First-principles data

Ag2TlInI4 in I422, tetragonal was studied in r2SCAN (remark: doubtful: it includes the strain energy of another functional's geometry), where its ΔH_mix relative to AgTlI2 (I4/mcm) and AgInI2 (I4/mcm) equals 0.249 meV/atom.